Computed values

At the TASK on r2SCAN+rVV10 geometries level, a RuAl(110)/FE-Hf₀.₅Zr₀.₅O₂(001) (Pca2_1)/RuAl(110) junction at zero bias (short circuit) (8 cation planes thick, ordered alloy, CsCl-type RuAl strained to fit the film, abrupt single-domain model, polarization counted from cubic fluorite, with 1/2 F added for each outermost cation at its top interface) (remark: not checked against measurements; such voltages were far off in lab checks, mostly with the wrong sign) shows a Vbi at D = 0 (top electron barrier minus bottom) of 0.11 V.